## CoPt2 (space group I4/mmm)
HSE03 results
calculated bandgap: 0.00 eV

## (101)-oriented AlFeMn surface (space group P4/nmm), 10.7 Å thin film
MVS results
DOS within ~0.2 eV of E_F: 0.766 states/eV per atom
spin polarisation near the Fermi level: -39.82 %
largest local magnetic moment (spin contribution): 3.671 Bohr magnetons